## tetragonal Au$_{2}$ZnGeTe$_{4}$ in I$\bar{4}$2m, No. 121
PBEsol results
remark: without LO-TO splitting
highest optical phonon frequency at Γ: 204 cm^-1

## orthorhombic Ca$_{2}$Pt$_{5}$AuAl$_{4}$ in Cmmm, No. 65, +1.5% uniaxial deformation along [001]
PBEsol results
remark: without LO-TO splitting
highest optical phonon frequency at Γ: 408 cm^-1